Calculated properties

r²SCAN+rVV10 gives UCI (C2/m) an avg. Bader charge (U) of 1.83 e, an avg. Bader charge (C) of -1.24 e and an avg. Bader charge (I) of -0.59 e.

DFT-HSE06 predicts that MnTlFrCl4 (P21/m) has a calculated band-gap energy of 4.69 eV.

DFT-r2SCAN gives InCu2Zr2 (Cmmm) an electronic DOS at the Fermi energy of 0.53 per eV per atom.

DFT-r2SCAN predicts that Ti2Ir3Ga2 (R-3m) has a magnitude of e²qQ/h at the Ga site of 29.2 MHz and a maximum gallium nuclear quadrupole resonance (NQR) frequency of 14.6 MHz.

DFT-r2SCAN gives Pt2Pd8Cr (C2/m) a Cr magnetic moment of 3.21 Bohr magnetons and a Pt magnetic moment of -0.25 Bohr magnetons.

DFT-r2SCAN gives VTi3N (Pm-3m) an avg. Bader charge (Ti) of 0.99 e, an avg. Bader charge (V) of -0.93 e and an avg. Bader charge (N) of -2.05 e.

DFT-r2SCAN gives Li4Ti3S8 (R-3m) a distance between the nearest lithium and sulfur atoms of 2.39 Å and a distance between the nearest titanium and sulfur atoms of 2.43 Å.

DFT-r2SCAN predicts that TaCrBa2S6 (R-3m) has an avg. Bader charge (Ba) of 1.56 e, an avg. Bader charge (Cr) of 1.40 e, an avg. Bader charge (Ta) of 2.22 e and an avg. Bader charge (S) of -1.12 e.

DFT-r2SCAN gives AuPt3Ba2Si4 (P-4m2) an ε_1 at 633 nm of -5.9 and a dielectric loss factor ε″ at 633 nm wavelength of 14.

DFT-r2SCAN gives Al2InHf9 (P4/mmm) an interband imaginary permittivity ε″ at 3 eV of 15 and an interband imaginary permittivity ε″ at 5 eV of 7.0.

DFT-r2SCAN gives La2Zn4AlSi3 (P-4m2) an occupation n_5d per La atom of 2.5, an occupied La 5d band centre relative to E_F of -3.24 eV, an occupation n_4f per La atom of 0.2, an occupied La 4f band centre relative to E_F of -1.87 eV, an occupation n_3d per Zn atom of 9.9 and an occupied Zn 3d band centre relative to E_F of -8.27 eV.

DFT-HSE06 predicts that NpRh2Rb2S6 (C2/m) has a calculated band-gap energy of 2.11 eV.

DFT-r2SCAN predicts that Mg2Ir4In2B (I4/mmm) has an occupation n_5d per Ir atom of 8.2, an occupied Ir 5d band centre relative to E_F of -2.78 eV, an occupation n_5s per In atom of 1.2, an occupied In 5s band centre relative to E_F of -6.83 eV, an occupation n_5p per In atom of 2.4 and an occupied In 5p band centre relative to E_F of -3.86 eV.

DFT-r2SCAN gives Y2W2O13Te2 (P-1) an E_form of -2.42 eV/atom.

DFT-r2SCAN predicts that Al9Mg2La (R-3m) has a NN Al–Al separation of 2.68 Å, a distance between the nearest magnesium and aluminum atoms of 3.14 Å and a distance between the nearest lanthanum and aluminum atoms of 3.19 Å.

r²SCAN+rVV10 shifted to the HSE06 gap gives Fr4HfS4 (I-42m) a static index of refraction (electronic only) of 1.97, an ε_∞ of 3.86, a real refractive index (589 nm) of 2.04, a double refraction at long wavelengths of 0.009, a Δn at 589 nm of 0.010 and an Abbe no. of 18.

DFT-r2SCAN predicts that Al6GaCu10 (P-31m) has an average atomic basin volume of copper from Bader analysis of 15.7 Å3, an average atomic basin volume of gallium from Bader analysis of 18.4 Å3 and an average atomic basin volume of aluminum from Bader analysis of 7.7 Å3.

r²SCAN shifted to the HSE06 gap gives Cd2MgP2 (P-3m1) a calculated optical absorption onset relative to E_g of 0.29 eV, an optical absorption edge at 10 μm⁻¹ (direct transitions only) of 2.09 eV, an α_dir(589 nm) of 11 per μm and an ideal solar cell efficiency for a 0.5 μm thick absorber with direct absorption only of 22.4 %.

r²SCAN+rVV10 gives TmO2H2Cl (Pnma) an occupation n_5d per Tm atom of 1.2, a DOS-weighted average of E − E_VBM over occupied Tm 5d states of -3.05 eV, an occupation n_2p per O atom of 5.0, a DOS-weighted average of E − E_VBM over occupied O 2p states of -3.01 eV, an occupation n_1s per H atom of 0.3 and a DOS-weighted average of E − E_VBM over occupied H 1s states of -5.70 eV.

DFT-r2SCAN predicts that InNiMg4 (C2/c) has an E_form of -0.12 eV/atom.

r²SCAN+rVV10 predicts that Sn5Sb4Se (I4/mmm) has an ε_1 at 633 nm of -28 and a dielectric loss factor ε″ at 633 nm wavelength of 29.

r²SCAN+rVV10 gives HgMgKCl5 (C2/c) a magnitude of e²qQ/h at the Mg site of 4.60 MHz and a maximum magnesium nuclear quadrupole resonance (NQR) frequency of 1.27 MHz.

DFT-r2SCAN predicts that NbMn4Ru (F-43m) has a volume-specific absorption cross-section σ_abs/V of a small sphere in H₂O (400–700 nm) of 8.9 μm²/μm³ and a volume-specific absorption cross-section σ_abs/V of a small sphere in H₂O (700–1350 nm) of 2.7 μm²/μm³.

DFT-r2SCAN predicts that CaMg2Ir (Pnma) has a CIELAB lightness L* of 79, an a* coordinate in CIELAB color space of 0.00, a b* of 2 and a chroma in the CIE L*a*b* colour space of 2.

DFT-r2SCAN predicts that IrTa3N (Cmcm) has an ε_1 at 633 nm of 0.96 and a dielectric loss factor ε″ at 633 nm wavelength of 24.

DFT-r2SCAN predicts that GaTa2C (R-3m) has a Ta 5d partial density of states at the Fermi level per eV per Ta atom of 0.64, a Ga 4s partial density of states at the Fermi level per eV per Ga atom of 0.085, a Ga 4p partial density of states at the Fermi level per eV per Ga atom of 0.22 and a C 2p partial density of states at the Fermi level per eV per C atom of 0.10.

DFT-r2SCAN gives Sc2Ir2Ga3Ge (Cm) an interband imaginary permittivity ε″ at 0.5 eV of 45, an interband imaginary permittivity ε″ at 0.75 eV of 33, an interband imaginary permittivity ε″ at 1 eV of 27, an interband imaginary permittivity ε″ at 1.25 eV of 22, an interband imaginary permittivity ε″ at 1.5 eV of 19 and an interband imaginary permittivity ε″ at 2 eV of 17.

DFT-HSE06 gives TiLi11P5 (Cm) a calculated band-gap energy of 1.25 eV.

DFT-HSE06 predicts that HgCu2K2Br6 (C2/m) has a calculated minimum direct band gap of 1.26 eV, a calculated E_gap with SO coupling of 1.25 eV and a calculated direct gap E_g,dir with spin-orbit coupling included of 1.25 eV.

r²SCAN+rVV10 predicts that GdO2H2Br (P21/m) has an avg. Bader charge (Gd) of 2.20 e, an avg. Bader charge (O) of -1.32 e, an avg. Bader charge (H) of 0.58 e and an avg. Bader charge (Br) of -0.73 e.

DFT-r2SCAN gives In3Pt2Ca2Ge (Cm) a Ca 3d partial density of states at the Fermi level per eV per Ca atom of 0.28, a Pt 5d partial density of states at the Fermi level per eV per Pt atom of 0.18, an In 5s partial density of states at the Fermi level per eV per In atom of 0.052, an In 5p partial density of states at the Fermi level per eV per In atom of 0.34, a Ge 4s partial density of states at the Fermi level per eV per Ge atom of 0.051 and a Ge 4p partial density of states at the Fermi level per eV per Ge atom of 0.29.

r²SCAN + SOC predicts that Y2MnNi3P4 (P-4m2) has a magnetic anisotropy energy density of -0.17 MJ/m³ and a magnetic anisotropy energy (MAE) of -0.16 meV per magnetic atom.